tetragonal SnGaAgSiP4 (space group No. 82), (102) face by DFT-r2SCAN => surface energy γ 0.82 J/m²
rhombohedral AgLa3 (space group No. 167), (10-11) face by r²SCAN+rVV10 (remark: perhaps lowered by a distortion) => surface energy γ 0.91 J/m²
trigonal Al2Ga3ZnAs6 (space group No. 157), (21-30) face by DFT-r2SCAN => surface energy γ 0.72 J/m²
monoclinic NbTa3Ti4Ga4O24 (space group No. 6), (111) face by r²SCAN+rVV10 => surface energy γ 1.44 J/m²
rhombohedral Hf4SbN4Br2 (space group No. 166), (0001) face by r²SCAN+rVV10 => surface energy γ 0.14 J/m²
orthorhombic TlKTe (space group No. 62), (010) face by r²SCAN+rVV10 => surface energy γ 0.30 J/m²
monoclinic InGeTe2 (space group No. 14), (031) face by r²SCAN+rVV10 => surface energy γ 0.30 J/m²
galena (PbS), (311) face by r²SCAN+rVV10 => surface energy γ 0.48 J/m²
tetragonal Ir2MgSc2Sb2 (space group No. 115), (113) face by DFT-r2SCAN => surface energy γ 1.08 J/m²
rhombohedral ReW2C3 (space group No. 155), (01-12) face by DFT-r2SCAN => surface energy γ 3.81 J/m²
rhombohedral Rh3AlCo2S8 (space group No. 166), (10-14) face by r²SCAN+rVV10 (remark: may be polar) => surface energy γ 1.30 J/m²
cubic HgTe3 (space group No. 229), (211) face by r²SCAN+rVV10 => surface energy γ 0.38 J/m²
GePoO4 (space group I41/a), (110) surface by DFT-r2SCAN => surface energy γ 0.78 J/m²
Cs2GeTe3 (space group C2/m), (20-1) surface by r²SCAN+rVV10 => surface energy γ 0.21 J/m²
hexagonal WB (space group No. 194), (20-21) face by DFT-r2SCAN (remark: perhaps lowered by a distortion) => surface energy γ 2.14 J/m²
orthorhombic BeHf2Si (space group No. 38), (111) face by DFT-r2SCAN => surface energy γ 2.17 J/m²
triclinic NbTlI3Br2Cl (space group No. 1), (210) face by r²SCAN+rVV10 => surface energy γ 0.16 J/m²
monoclinic Ti3Al2MgO10 (space group No. 8), (110) face by DFT-r2SCAN => surface energy γ 1.03 J/m²
SiF (space group P-3m1), (0001) surface by r²SCAN+rVV10 => surface energy γ 0.09 J/m²
Ta5VRe4 (space group P4/mmm), (105) surface by DFT-PBEsol => surface energy γ 3.23 J/m²
TiNb3Te3I5 (space group Cm), (11-1) surface by r²SCAN+rVV10 => surface energy γ 0.35 J/m²
monoclinic Ni7Co3 (space group No. 12), (510) face by DFT-r2SCAN => surface energy γ 2.18 J/m²
LiLa2Mg16 (space group R3m), (10-14) surface by DFT-r2SCAN => surface energy γ 0.87 J/m²
GaAl4As5 (space group R3m), (11-20) surface by r²SCAN+rVV10 => surface energy γ 0.92 J/m²